Calculated properties

FeCo8Ni [Pm], Ag substituting for Fe, 1 in 4 | PBEsol | density of states within about 0.4 eV of the Fermi level: 1.038 states/eV per atom | spin polarisation near the Fermi level: -46.03 % | net spin moment of the cell: 60.58 μB | largest spin moment on one atom: 2.453 μB